## Mo(110) surface, no adsorbates or surface termination groups, reaction NH3 → NH2* + H* (dissociative adsorption), periodic surface cell, 1.12 nm²
r2SCAN+rVV10 results
remark: this method missed its lab check on barriers
transition-state energy relative to the adsorbed state: 0.77 eV
apparent activation energy (TS relative to the separated reactants): -0.44 eV
reverse barrier: 1.60 eV

## zinc-blende SiC (3C, F-43m) with 6.25% P substitution on the C sublattice (3.0×10²¹ dopants/cm³), periodically repeated neutral dopants, lattice constants fixed at the undoped r2SCAN values, no SOC
TASK on r2SCAN geometries results
remark: the same calculation in HSE06 missed its lab check
calculated change in Eg with doping (host-like valence edge to host-like conduction edge): -0.285 eV

## Al2O3 glass, reaction Al-O + CH3OH → Al-OCH3 + H-O of one molecule with one Al-O bond, attack at the Al of one AlO4 unit, on a typical 1.81 Å bond whose leaving O is shared by 4 Al at 105°, 106° and 109° to it
transition-state theory on r2SCAN+rVV10 results
remark: not checked against measurements; a learned potential made the glass; other bonds change too; the search is unsure in glasses with a metal; includes the molecule's move from another atom, where it may react more easily; a higher saddle may lie on the way; no tunnelling or back reaction
log10 of the first-order rate constant in s⁻¹ at 400 °C for a molecule adjacent to the bond: 2.6
log10 of the first-order rate constant in s⁻¹ at 900 °C for a molecule adjacent to the bond: 7.1

## gas-phase dissociative ionization e⁻ + BMe(NEt2) → B(NEt2) + CH3⁺ + 2 e⁻
ωB97M-V//ωB97X-D3(BJ) results
remark: not checked against measurements
thermochemical reaction threshold ΔE(0 K): 12.55 eV

## magnesia in No. 225, Au_{Mg} defect
DFT-r2SCAN results
remark: the spin is unsure
number of unpaired electrons in the +3 charge state: 0.0
number of unpaired electrons in the +2 charge state: 1
number of unpaired electrons in the +1 charge state: 2
number of unpaired electrons in the 0 charge state: 1
number of unpaired electrons in the -1 charge state: 0.0
μ_Au in the PAW sphere at defect charge state q = +2: 0.38 μ_B

## AlCl3 adsorbed on the hydroxylated anatase TiO2 (001) surface (4.7 terminal OH nm⁻²), molecular adsorption, coverage 0.78 nm⁻²
rev-vdW-DF2//r2SCAN+rVV10 results
remark: not checked against measurements; the real surface's reconstruction is left out
binding energy relative to ½ Al2Cl6 (negative = more stable than ½ Al2Cl6): -1.37 eV

## nitrogen substituting for oxygen in amorphous indium gallium zinc oxide (In:Ga:Zn = 2:1:1), O site, first shell in the undefected cell: 2 Zn at 1.91, 1.95 Å + 2 In at 2.18, 2.28 Å
HSE06 (relaxed in HSE06) results
remark: a learned potential made the glass; not checked against measurements, and a related check on crystals missed; one site in one model
trap depth Ec − Et (+1/0): 0.98 eV
trap depth Ec − Et (0/-1): 0.74 eV
trap level Et − Ev (+1/-1): 1.66 eV
trap level Et − Ev (+1/0): 1.54 eV
trap level Et − Ev (0/-1): 1.78 eV

## antipolar orthorhombic ZrO2 (space group Pbca) in which aluminum substitutes for 6.25% of the cations and fluorine for 3.12% of the anions, fully relaxed, single Zr30Al2O62F2 SQS
HSE06 on r2SCAN+rVV10 geometries results
remark: not checked against measurements
energy relative to the polar orthorhombic Pca2_1 phase: 15.5 meV per formula unit

## bixbyite indium(III) oxide in No. 206, Rh_{In} defect, most stable geometry for each charge state
DFT-HSE06 results
remark: not checked against measurements
relaxation volume in charge state 0: -6.8 Å^3
rate of change of formation energy with (001) in-plane biaxial tensile strain at charge 0: 74 meV/%
strain derivative of the defect formation energy for uniaxial stress along [110] (tensile strain positive), charge state 0, minimum over defect orientations: 23 meV/%
strain sensitivity of the defect formation energy under [110] uniaxial tensile stress, signed maximum over orientations (q = 0): 27 meV/%

## gas-phase dissociation Se(iPr)Cl → Se(iPr) + Cl
ωB97M-V//ωB97X-D3(BJ) results
remark: not checked against measurements
D_0: 2.71 eV

## ScRu2 in No. 194, r2SCAN-relaxed structure
LAK results
ballistic conductance per unit area across the (0001) plane: 0.917 ×10¹⁵ S/m²
ballistic conductance per unit area across the (10-10) plane: 0.570 ×10¹⁵ S/m²
ballistic conductance per unit area across the (11-20) plane: 0.589 ×10¹⁵ S/m²
ballistic conductance per unit area across the (10-11) plane: 0.695 ×10¹⁵ S/m²

## the reaction Rh(acac)3(g) + AlCl3(g) + 12 H2(g) → RhAl(s) + 15/2 C2H4(g) + 3 HCl(g) + 6 H2O(g), acac: acetylacetonate
RPBE//rev-vdW-DF2 results
remark: this method missed its lab check, putting depositions too far uphill
electronic energy of reaction: -0.70 eV
Gibbs free energy change at 200 °C for gaseous reactants and products each at 1 bar: -2.83 eV
Gibbs free energy change at 300 °C for gaseous reactants and products each at 1 bar: -3.53 eV
Gibbs free energy change at 400 °C for gaseous reactants and products each at 1 bar: -4.18 eV